DFT results

the BiCuO₃ (100) surface (No. 62) (terminated by Bi over 2 O, from the bulk band edges) was studied in r2SCAN, where its conduction band minimum below the vacuum level equals 3.43 eV.

Within r²SCAN+U, the β-bismuth iron oxide (110) surface (terminated by Bi over a half-occupied layer of O, O and O, from the bulk band edges) is found to have a conduction band minimum below the vacuum level of 3.34 eV.

The (10-11) surface of CaCl2·6H2O (P321) (ending in H over O (out of HO2), H and Cl, from the bulk band edges) was studied in HSE06, where its conduction band minimum below the vacuum level equals 1.52 eV.

the strontium metatantalate (110) surface (No. 12) (terminated by O over O and Ta, from the bulk band edges) was studied in HSE06, where its conduction band minimum below the vacuum level equals 2.17 eV.

the SbAs₃Te₆ (102̄) surface (No. 11) (terminated by Te over SbTe, from the bulk band edges) was studied in HSE06, where its conduction band minimum below the vacuum level equals 4.19 eV.

Within r2SCAN, the filled skutterudite ThRu₄P₁₂ (110) surface (terminated by a half-occupied layer of P over Ru₂P₂, from the bulk band edges) is found to have a conduction band minimum below the vacuum level of 4.25 eV.

Within HSE06, the (01-11) surface of Sr3MnSi2O8 (P-3m1) (ending in half a plane of Sr over O, from the bulk band edges) is found to have a conduction band minimum below the vacuum level of -1.07 eV.

Within r2SCAN, the Sc₆WO₁₂ (101̄1) surface (No. 148) (terminated by 2 O over Sc, from the bulk band edges) is found to have a conduction band minimum below the vacuum level of 3.55 eV.

Within r2SCAN, the (10-1) surface of Na2LiAlF6 (P21/c) (ending in F over F, from the bulk band edges) is found to have a conduction band minimum below the vacuum level of 0.77 eV.

The (100) surface of sarcopside-type Ni3(PO4)2 (P21/c) (ending in O over NiPO2, from the bulk band edges) was studied in HSE06, where its conduction band minimum below the vacuum level equals 3.84 eV.

the tetragonal lanthanum oxide fluoride (100) surface (terminated by LaOF over LaOF, from the bulk band edges) was studied in r2SCAN, where its conduction band minimum below the vacuum level equals -0.02 eV.

Within HSE06, the (001) facet of sodium pentahydrogen bis(phosphate) (No. 14) (terminated by H (out of HO₂) over O (out of PO), H, O, P (out of PO), 2 O (out of HO₂) and HO₂, from the bulk band edges) is found to have a conduction band minimum below the vacuum level of 0.74 eV.

the C₁₄H₁₆CdN₂O₆S (100) surface (No. 15) (terminated by 2 H over C₂H, H and H, from the bulk band edges) was studied in HSE06, where its conduction band minimum below the vacuum level equals 2.13 eV.

Within HSE06, the Cu₂NiMn₃O₈ (011̄2) surface (No. 166) (terminated by Cu over Mn₂O₄, from the bulk band edges) is found to have a conduction band minimum below the vacuum level of 4.27 eV.

Within HSE06, the Sr₂PtIrO₆ (110) surface (No. 12) (terminated by O over Sr, from the bulk band edges) is found to have a conduction band minimum below the vacuum level of 4.53 eV.

Within HSE06, the zirconium triselenide (110) surface (No. 63) (terminated by Se over Zr, from the bulk band edges) is found to have a conduction band minimum below the vacuum level of 4.41 eV.

Within r2SCAN, the NaPTeO₅ (101̄) surface (No. 2) (terminated by Na over O, from the bulk band edges) is found to have a conduction band minimum below the vacuum level of 0.70 eV.

Within r²SCAN+U, the (100) surface of SrMo2O2(P2O7)2 (P21/c) (ending in O over half a plane of O, O, Mo and P, from the bulk band edges) is found to have a conduction band minimum below the vacuum level of 5.86 eV.

the ScInS₂ (0001) surface (No. 166) (terminated by a half-occupied layer of In over S, from the bulk band edges) was studied in HSE06, where its conduction band minimum below the vacuum level equals 3.43 eV.

The (001) surface of Na2TmWO4(PO4) (Ibca) (ending in 2 O over W, from the bulk band edges) was studied in HSE06 (remark: 4f levels left out), where its conduction band minimum below the vacuum level equals 2.29 eV.

the Cu₃POSe₃ (010) surface (No. 8) (terminated by Cu over Se, from the bulk band edges) was studied in r2SCAN, where its conduction band minimum below the vacuum level equals 4.78 eV.

the BaDy₂PdO₅ (100) surface (No. 127) (terminated by Dy over 2 O, from the bulk band edges) was studied in HSE06 (remark: 4f levels left out), where its conduction band minimum below the vacuum level equals -0.11 eV.

the Na₂O₂·8H₂O (001) surface (No. 15) (terminated by OH (out of O₂H₃) over O₂H₃, from the bulk band edges) was studied in HSE06, where its conduction band minimum below the vacuum level equals 0.26 eV.

the Ca₃SnS₄ (001) surface (No. 123) (terminated by CaS over CaS and CaS, from the bulk band edges) was studied in HSE06, where its conduction band minimum below the vacuum level equals 2.34 eV.

the Cd₂Zn₂Te₃Se (101) surface (No. 5) (terminated by Cd₂Zn₂Te₃Se over Cd₂Zn₂Te₃Se, from the bulk band edges) was studied in HSE06, where its conduction band minimum below the vacuum level equals 4.00 eV.

the Pr(HF)(BF₄)₂F (100) surface (No. 11) (terminated by F (out of F₃B) over F, B (out of FB), 2 F, F (out of FB), F₂B (out of F₃B) and Pr, from the bulk band edges) was studied in r2SCAN (remark: 4f levels left out), where its conduction band minimum below the vacuum level equals 2.86 eV.

Within HSE06, the (001) surface of CaS3O10 (P21/c) (ending in O (out of 3 O) over O, S, O, 2 O (out of 3 O), SO, O, O, CaO2, 2 S, CaO2, O, O, SO, 3 O, O, S, O, O, S, O, 3 O, SO and 2 O, from the bulk band edges) is found to have a conduction band minimum below the vacuum level of 2.83 eV.

the Cu₁₀Hg₃Zn₂Sn₅S₂₀ (001) surface (No. 5) (terminated by a half-occupied layer of Hg over S, Cu, S, Sn, S, Cu, S, Hg, S, Cu, S, Sn and S, from the bulk band edges) was studied in HSE06, where its conduction band minimum below the vacuum level equals 4.68 eV.

the low-temperature trivanadium pentoxide (001) surface (terminated by 2 O over 2 O and 2 V, from the bulk band edges) was studied in r²SCAN+U, where its conduction band minimum below the vacuum level equals 5.00 eV.

Within HSE06, the Cu₂CdSnSe₂S₂ (100) surface (No. 42) (terminated by Cu₂Se₂ over CdSnS₂, from the bulk band edges) is found to have a conduction band minimum below the vacuum level of 5.31 eV.

the lithium metaarsenate (100) surface (No. 15) (terminated by a half-occupied layer of Li over O, from the bulk band edges) was studied in r2SCAN, where its conduction band minimum below the vacuum level equals 2.77 eV.

Within HSE06, the (101) surface of Ti2Pd2InBi (I-42d) (ending in Pd over TiBi, Pd and TiIn, from the bulk band edges) is found to have a conduction band minimum below the vacuum level of 3.70 eV.